Calculations on orthorhombic La2Pd2Si [Immm] with rev-vdW-DF2 (remark: doubtful: the average over energy may be far from the value at the Fermi level itself, and can even change the other way) yield an electronic density of states near the Fermi level (within about 0.2 eV) of 0.468 states/eV per atom.

With DFT-HSE06, we obtain for orthorhombic CoNi4 [Immm] a formation energy of -0.13 eV atom⁻¹.

Calculations on trigonal Sn3Sb2 [P-3m1] with DFT-r2SCAN yield an electronic density of states near the Fermi level (within about 0.2 eV) of 0.465 states/eV per atom, a Drude ħω_p (rms average over x, y and z) of 6.638 eV, a Drude ħω_p (ab-plane component) of 7.180 eV, a c-axis Drude plasma frequency of 5.391 eV, a bulk resistivity × MFP, directional mean of 11.94 10⁻¹⁶ Ω m² and a basal-plane ρλ of 10.49 10⁻¹⁶ Ω m².

With DFT-PBEsol, we obtain for delafossite AgAlO2 [R-3m] (+1% biaxial strain in the (0001) plane, other dimensions held) a calculated smallest direct gap of 2.843 eV.

Calculations on tetragonal CsAgCdTe2 [I-4m2] with DFT-HSE06 yield a calculated smallest direct gap of 1.807 eV.

With DFT-r2SCAN, we obtain for Li3AgAu2At6 [P31m] a volume of 37.0 A^3/atom.

Calculations on tetragonal CsCdAs [P4/nmm] with DFT-PBEsol yield a lowest zone-center optical phonon frequency (negative if imaginary) of 35.10 cm^-1.

With DFT-r2SCAN, we obtain for rhombohedral TiTeHI [R3m] a me* of 0.85 mₑ.

With DFT-PBEsol, we obtain for monoclinic Al3GaSnAs2Se [Cm] a polycrystalline longitudinal sound velocity of 4.885 km/s, a shear sound speed (polycrystalline) of 2.718 km/s and a ΘD (elastic) of 309.4 K.

With DFT-r2SCAN, we obtain for monoclinic Sr2YSbO6 [C2/m] a me* of 0.43 mₑ.

With DFT-HSE06, we obtain for rock-salt calcium selenide [Fm-3m] (uniaxially strained by +1% along [111]) a calculated smallest direct gap of 4.036 eV. As measured, unstrained CaSe (NaCl structure, Fm-3m) has a smallest direct gap of 4.9 eV (2 K, at X).

Calculations on tetragonal Co2NbSi2 [I4/mmm] (biaxially strained by +0.8% in the (100) plane) with SevenNet-l3i5 (machine-learned potential) yield a volume of 12.7 A^3/atom.

With DFT-PBEsol, we obtain for rhombohedral MgHg3ZnTe5 [R3m] (uniaxially strained by +2.4% along [11-20]) an elastic strain energy of 2.249 meV atom⁻¹ and a uniaxial tensile stress (negative in compression) of 0.921 GPa.

Calculations on tetragonal Al5PSb4 [I-4] with DFT-PBEsol yield a K0 of 59 GPa.

With DFT-r2SCAN, we obtain for delafossite InCuO2 [R-3m] a calculated electronic band gap of 0.67 eV.

Calculations on orthorhombic RbNbS3 [Cmc2_1] with PET-OMat-S (machine-learned potential) yield a formation energy of -1.08 eV atom⁻¹.

Calculations on tetragonal Ti3In [I4/mmm] with LDA (VWN) yield an electronic density of states near the Fermi level (within about 0.2 eV) of 1.007 states/eV per atom and an average Fermi velocity of 2.331 10⁵ m/s.

Calculations on MoCu3 [P63/mmc] with SevenNet-0 (machine-learned potential) yield a formation energy of 0.19 eV atom⁻¹.

Calculations on rhombohedral In4AlN5 [R3m] (uniaxially strained by -1.5% along [1-100]) with DFT-r2SCAN (remark: without LO-TO splitting) yield a highest Γ-point phonon frequency of 765 cm^-1.

Calculations on orthorhombic B4PAsSb2 [Amm2] with DFT-r2SCAN yield a harmonic mean of the directional hole effective masses of 0.219 mₑ.

Calculations on hexagonal Co4PtNi [P6/mmm] (at a pressure of 6 GPa) with DFT-PBEsol yield an electronic density of states near the Fermi level (within about 0.2 eV) of 1.054 states/eV per atom, a near-EF spin polarization of -74.34 % and a maximum site-projected spin moment of 1.758 μB.

With DFT-r2SCAN, we obtain for tetragonal Ba2PtH4 [I4/mmm] a me* of 0.53 mₑ.

With r2SCAN+D3(BJ), we obtain for rhombohedral Sb4Se3 [R-3m] (uniaxially strained by -1% along [1-100]) a volume of 28.3 A^3/atom.

With vdW-DF3-opt1, we obtain for tetragonal Ta3Tl [P4/mmm] a calculated electronic band gap of 0.00 eV.

With SevenNet-l3i5 (machine-learned potential), we obtain for tetragonal PbSiGe6 [I-4] a formation energy of 0.09 eV atom⁻¹.

Calculations on CsRbAgSb [Ama2] with PET-OMAD-S (machine-learned potential) yield a lowest zone-center optical phonon frequency (negative if imaginary) of 31.71 cm^-1.

Calculations on tetragonal Hg2GeTe4 [I-42m] with r2SCAN+D3(BJ)-ATM yield a me* of 0.10 mₑ.

With PET-OMAD-S+D3(BJ) (machine-learned potential), we obtain for orthorhombic Al4As3Sb [Pmm2] (at a pressure of 1.5 GPa) a Tr(κL)/3 at 300 K of 30.38 W m⁻¹ K⁻¹ and a direction-averaged lattice contribution to the thermal conductivity at 300 K with every element isotopically pure of 30.68 W m⁻¹ K⁻¹.

Calculations on rhombohedral Ga5PAsSb3 [R3m] (biaxially strained by +1.6% in the (10-10) plane) with PET-OMAD-S (machine-learned potential) yield a lowest zone-center optical phonon frequency (negative if imaginary) of 33.65 cm^-1.

Calculations on orthorhombic Rb4AuBr3 [Cmmm] with DFT-PBEsol yield a calculated smallest direct gap of 3.417 eV.

With DFT-PBEsol, we obtain for orthorhombic Nb4Pt [Fmmm] (remark: without LO-TO splitting) a highest Γ-point phonon frequency of 211 cm^-1.

With DFT-HSE06, we obtain for tetragonal TaHfW3 [I4mm] (with the lattice vectors of TaNbW3) an electronic density of states near the Fermi level (within about 0.2 eV) of 0.731 states/eV per atom.